Calculated properties

We ran DFT (r2SCAN) on an O atom (bonded to 3 Ga; 3.94 Å from the defect) at an O vacancy (charge +2; the missing O was bonded to 3 In and 1 Ga; nearest metals In at 2.2 Å, Ga at 2.2 Å, In at 2.4 Å, In at 2.9 Å and Zn at 3.5 Å) in amorphous InGaZnO4 (remark: such values missed their lab check; a learned potential made the glass) and found that its C_Q (e²qQ/h) of ¹⁷O is 6.79 MHz and its asymmetry η_Q of the quadrupole coupling tensor is 0.25.

We ran DD-PBE0 on r2SCAN geometries on an interstitial metal atom, In, in a-SiN:H with hydrogen concentration of 20 at.% (ensemble mean over amorphous models, lowest-energy site in each) (remark: not checked against measurements; the glass is a bond-switching model; the guest binds to a flaw of the glass in some cells) and found that its charge-state transition level (+3/+1) referenced to the VBM is 1.44 eV and its charge-state transition level (+1/0) referenced to the VBM is 3.88 eV.

When the gas-phase ligand exchange IrCp(CO)2 + AlCl3 → IrCl(CO)2 + AlCpCl2 is calculated with PW6B95-D3(BJ)//ωB97X-D3(BJ) (remark: not checked against measurements; one step's saddle wasn't found in DFT), the 298 K enthalpy of the transition structure for elementary step 2 of 2 on the singlet PES relative to infinitely separated reactants is 21.0 kJ/mol.

We ran transition-state theory on rev-vdW-DF2//r2SCAN+rVV10 on HfCl4 adsorbed on a full inhibitor layer of hexafluoroacetylacetone (enol) (bound by Hhfac → C5HO2F6* + ½ H2; 2.5 per nm²), less one molecule per cell, on pristine Ru(0001) (1.57 nm² periodic slab, gas held at 10 Pa) (remark: not checked against measurements; with estimated vibrations) and found that its lg θ_eq for molecular adsorption at 250 °C, with no reactions considered is 0.0.

We ran DFT (PBEsol) on the band of the antisymmetric Hf-N stretch of N bonded to two C and Hf (mixed with the rock of CH3 bonded to N; one mode per cell) at the reacting site after the step O-H* + Hf(NMe2)4 → O-Hf(NMe2)3* + HNMe2 on Ge(100)-2×1 saturated with one OH and one H per dimer (OH groups aligned on one side of the row) (in-plane cell area of 1.3 nm²) (remark: not checked against measurements; the product may have lower forms; rough, from few k-points) and found that its per-cell infrared absorption intensity summed over x and y in the surface plane is 71 km/mol.

We ran DFT (r2SCAN) on W on Ag's site at the intrinsic stacking fault on (111) in Ag in Fm-3m and found that its Bader charge of W at the site nearest the fault plane is 0.59 e, its nearest-neighbour distance of W at the site closest to the fault plane is 2.891 Å, its Bader charge of W far from the fault is 0.60 e, its d_NN(W) far from the fault is 2.888 Å and its relaxation volume far from the fault is -0.6 Å3.

We ran HSE06 ΔSCF on r2SCAN+rVV10 geometries on a Cl atom (bonded to Hf of the surface; accepting an H bond from O) of reacted SiMe3Cl (split into C3H9Si (on O) and Cl (on Hf)) on hydroxylated m-HfO2(-111) slab with 2.3 singly coordinated and 2.3 bridge-bonded OH groups per nm² of surface (surface coverage 0.76 nm⁻²) (remark: its lab check passed, but had no case like this; other products may be lower) and found that its E_B(Cl 2p3/2) (adsorbate-free surface E_vac = 0, calibrated to one experimental line) is 203.20 eV.

We ran HSE06-D3(BJ)//r2SCAN+rVV10 on tetrakis(dimethylamido)hafnium adsorbed on a full inhibitor layer of HCOOH (bound by HCOOH + OH* → CHO2* + H2O; 4.1 per nm²) on amorphous SiO2 with 4.1 OH per nm² (1.45 nm² cell) (remark: not checked against measurements; one patch of a glass that a learned potential made; the slab has a lower form) and found that its E_ads of the molecule (negative = bound) is -0.82 eV.

We ran harmonic transition-state theory on r2SCAN+rVV10//rev-vdW-DF2 on the reaction Rh(acac)3* → Rh(CH3C(O)CHC(CH2)O)(acac)2* + H* on Rh(111) precovered with 5.1 O per nm² (1.57 nm² cell, acac: acetylacetonate) (remark: the same calculation in rev-vdW-DF2 missed its lab check on clean surfaces' barriers; the slab's lower magnetic state isn't used; may be too fast, as any rise to the separated fragments isn't counted) and found that its log10 of the forward rate constant in s⁻¹ at 200 °C is 11.1, its log10 of the forward rate constant in s⁻¹ at 300 °C is 11.4 and its log10 of the forward rate constant in s⁻¹ at 400 °C is 11.7.

When cyclo[C(CH3)(SiCl3)CHCHCHCH]* → cyclo[C(CH3)(SiCl2)CHCHCHCH]* + Cl* on Si-terminated PtSi(011) (b < a < c) is calculated with rev-vdW-DF2, the d_TS(Si-Cl), breaking bond is 2.85 Å, the TS imaginary mode frequency with a frozen slab (absolute value) is 105 cm-1, the net Bader charge of the adsorbate at the transition state is -1.55 e and the ZPE correction to E_a,fwd is -0.05 eV.

We ran r2SCAN ΔSCF on an O atom (of a hydroxyl; neighbours Ga at 1.89 Å (which has 4 O), In at 2.16 Å (6 O); H at 1.010 Å; 1.01 Å from the defect) at interstitial H (charge -1; as a hydroxyl; nearest metals Ga at 2.4 Å, Ga at 2.5 Å, In at 2.6 Å, Zn at 3.0 Å and In at 3.1 Å) in amorphous phase of In-Ga-Zn-O with 5:1:3 cation stoichiometry (remark: a learned potential made the glass; it may ionize in a larger cell; metals trap two of the electrons, and in HSE06 such forms are almost never as stable as charge +1; includes a lasting rearrangement of the glass; without the cell's charged background, about 0.2 eV higher per unit of positive charge) and found that its core-electron binding energy shift ΔCEBE of O 1s from the O mean in the defect-free film is 1.61 eV.

When the gas-phase oxidative addition CoCp(CO) + SiH4 → CoH(SiH3)Cp(CO) is calculated with collision-limit rate theory on PBE0-D3(BJ)//ωB97X-D3(BJ) (remark: the same calculation in ωB97M-V missed its lab check on rates; no saddle was found, and the real rate may be far lower; needs a change of spin, so may be far slower; may be far slower at low pressure), the log10 k (upper bound, k in cm³ molecule⁻¹ s⁻¹, singlet path, high-pressure limit, 100 °C) is -9.4, the log10 k (upper bound, k in cm³ molecule⁻¹ s⁻¹, singlet path, high-pressure limit, 200 °C) is -9.3, the log10 k (upper bound, k in cm³ molecule⁻¹ s⁻¹, singlet path, high-pressure limit, 300 °C) is -9.3 and the log10 k (upper bound, k in cm³ molecule⁻¹ s⁻¹, singlet path, high-pressure limit, 400 °C) is -9.5.

When the gas-phase reaction Sb(OMe)3 + H2O → Sb(OH)(OMe)2 + MeOH is calculated with r2SCAN-D4//PBE0-D3(BJ) (remark: not checked against measurements; the barrier from the reactants' complex may be much higher), the enthalpy of activation, ΔH‡, at T = 298 K for a single step, with separated reactants as the zero of enthalpy is 20.8 kJ/mol.

When Ni3InN in Pm-3m (crystal structure from r2SCAN) is calculated with LAK + Boltzmann transport with a constant mean free path (remark: the same calculation in r2SCAN missed its lab check), the low-field ordinary Hall constant at 295 K (positive if hole-like) is 6.77 ×10⁻¹⁰ m³/C.

We ran transition-state theory on optB88-vdW//r2SCAN+rVV10 on the reaction [C6H4N3]* + Ru(tmm)(CO)3 → [C6H4N3]Ru(tmm)(CO)2* + CO (Ru(tmm)(CO)3 = tricarbonyl(trimethylenemethane)ruthenium) at a full inhibitor layer of benzotriazole (bound by benzotriazole → C6H4N3* + ½ H2; 4.7 per nm²) on pristine Cu(111) (1.48 nm² periodic slab, gas held at 10 Pa) (remark: not checked against measurements; from a constrained structure, not a true saddle; with estimated vibrations) and found that its log10 of the forward rate constant from the adsorbed state (s⁻¹) at 250 °C is -25.4.

When a free-standing (001) film of 8 cation layers cut from polar orthorhombic (Pca21) Hf0.5Zr0.5O2 (polar axis c, Hf and Zr in alternate planes, with 1 × (OH⁻ added on the positive face and H⁺ added on the negative face) per 26 Å² cell) is calculated with HSE06 on r2SCAN+rVV10 geometries (remark: not checked against measurements; sensitive to the arrangement of H; the k-mesh can miss a band edge), the electron affinity χ of the positively poled surface, referenced to the bulk conduction band minimum is 1.94 eV and the electron affinity from the bulk CBM at the negative polar surface is 1.55 eV.

We ran DFT (r2SCAN) on missing oxygen atom in amorphous In-Ga-Zn oxide with In, Ga and Zn in the atomic ratio 4:2:3 (remark: a learned potential made the glass; not checked against measurements) and found that its standard deviation over sites of the lowest single-hop vacancy migration barrier, charge +2 is 0.33 eV.

When dissociative electron attachment to gas-phase PdOF yielding F⁻ and PdO is calculated with ωB97M-V//ωB97X-D3(BJ) (remark: not checked against measurements), the 0 K thermochemical threshold energy is 0.27 eV.

We ran HISS on interstitial-type H defect near the boundary of non-crystalline HfO2 on non-crystalline InGaZnO4 (5.4 Å into the amorphous InGaZnO4 from interface 2, bonded to 1 O at charge +1, bonded to 1 O at charge -1, Fermi level at the VBM of amorphous InGaZnO4, against H2 molecules) (remark: one site in one model; the H stays a proton, with its electrons on the stack's own atoms; not checked against measurements) and found that its formation energy of the 0 charge state is 0.45 eV and its formation energy of the -1 charge state is 3.66 eV.

When the reactant complex of the gas-phase abstraction Cu(iPr-amd) + OH → Cu(CH3CH(CH3)NC(CH2)NCH(CH3)CH3) + H2O (doublet; iPr-amd: N,N'-diisopropylacetamidinate) is calculated with PBE0-D3(BJ)//ωB97X-D3(BJ) (remark: not checked against measurements), the relative enthalpy at 298 K (vs. separated reactants) is -292.0 kJ/mol.

When the reaction MoCl5 → MoCl4* + Cl* at a full inhibitor layer of aniline (bound by aniline → C6H6N* + ½ H2; 2.6 per nm²) on pristine Mo(110) (1.54 nm² periodic slab, gas held at 10 Pa) is calculated with transition-state theory on optB88-vdW//r2SCAN+rVV10 (remark: not checked against measurements; each molecule is taken to wait as the bound ion; from a constrained structure, not a true saddle; the adsorbed precursor is ionized, so this holds only at about one per cell; the inhibitors move aside, over an unknown barrier; the top may be a constrained point on the way into the layer; with estimated vibrations), the log₁₀ of the net reaction rate per surface site (s⁻¹) at 250 °C, side reactions ignored is -7.4, the log₁₀ of the net reaction rate per surface site (s⁻¹) at 400 °C, side reactions ignored is -3.2 and the log₁₀ of the net reaction rate per surface site (s⁻¹) at 550 °C, side reactions ignored is -3.2.

When a substitutional hafnium impurity at the germanium site in rutile GeO2 (neutral defects at 1e20 cm⁻³) is calculated with PBEsol (partly with r2SCAN force constants) + T-matrix and Boltzmann transport (remark: the same calculation in r2SCAN missed its lab check), the ⟨τ_ph-def⁻¹⟩ at 1.5 THz (mass difference only) is 0.52 ns⁻¹, the ⟨τ_ph-def⁻¹⟩ at 2 THz (mass difference only) is 2.1 ns⁻¹, the ⟨τ_ph-def⁻¹⟩ at 3 THz (mass difference only) is 31 ns⁻¹, the ⟨τ_ph-def⁻¹⟩ at 4 THz (mass difference only) is 120 ns⁻¹, the ⟨τ_ph-def⁻¹⟩ at 6 THz (mass difference only) is 42 ns⁻¹ and the ⟨τ_ph-def⁻¹⟩ at 8 THz (mass difference only) is 27 ns⁻¹.

When an O atom (bonded to 3 Ga at 1.86 to 1.89 Å) (the highest in coupling of 3 such) in amorphous Ga2O3 (a-Ga2O3) (quenched, defect-free, sample ID 1) is calculated with LAK on r2SCAN geometries (remark: such values missed their lab check; a learned potential made the glass), the C_Q (e²qQ/h) of ¹⁷O is 6.49 MHz.

When the reaction NHN* → N2* + H* on N/Ti-terminated TiN(100) is calculated with rev-vdW-DF2 (remark: this method missed its lab check; the saddle is mainly another motion than the bond's breaking), the activation barrier relative to the adsorbed reactant is 0.59 eV.